Calculations on the reaction Hf(NMe2)4 → C8H23HfN4* + H* (by C-H scission, with the H going to the surface's O; Hf(NMe2)4 = tetrakis(dimethylamido)hafnium) on Mo(110), with half a layer of O in threefold hollows (2×1) (1.12 nm² cell) with r²SCAN+rVV10 (remark: crowded by its periodic images; other bonds change too) yield a Bader partial charge on the reacting Mo atom in the transition-state structure of 0.65 e, a Bader partial charge on the reacting O atom in the transition-state structure of -1.19 e, a Bader partial charge on the reacting C atom in the transition-state structure of -0.01 e and a Bader partial charge on the reacting H atom in the transition-state structure of 0.45 e.